We ran PBEsol on the Pd-Sn compound PdSn [No. 62] (+2% equibiaxial strain in (100), other strain components zero) (remark: doubtful) and found that its energy relative to the unstrained cell is 10.66 meV/atom.

We ran MACE-MPA-0+D3(BJ) (machine-learned potential) on magnesium titanate (MgTiO₃) [No. 12] (+4.5% equibiaxial strain in (001), other strain components zero) and found that its energy relative to the unstrained cell is 43.33 meV/atom and its mean in-plane stress, positive in tension is 12.59 GPa.

We ran MACE-MPA-0 (machine-learned potential) on Ti₆AlSiC₄ [No. 187] (+3% equibiaxial strain in (0001), other strain components zero) and found that its energy relative to the unstrained cell is 30.17 meV/atom and its mean in-plane stress, positive in tension is 12.00 GPa.

We ran PBEsol on the scandium indium gallium nitride Sc₃In₃GaN₇ [No. 160] (+2.25% equibiaxial strain in (0001), other strain components zero) (remark: doubtful) and found that its energy relative to the unstrained cell is 16.65 meV/atom.